First-principles data

Pt4CoFe5 (Pmmm) / HSE06 (remark: doubtful: it includes the strain energy of another functional's geometry) / enthalpy of formation -0.4 eV per atom
B2 AlPd, substitutional tantalum on the palladium site (Ta_Pd), 1 out of 16 / HSE06 / near-Fermi-level density of states (DOS, window half-width ≈ 0.4 eV) 0.280 states/eV per atom